## CrCu5 (P4/mmm)
AM05 results
remark: not the ground state; doubtful
density of states within about 0.2 eV of the Fermi level: 0.513 states/eV per atom

## Sc2SbS (R-3m)
HSE06 results
remark: without LO-TO splitting
top optical phonon: 295 cm⁻¹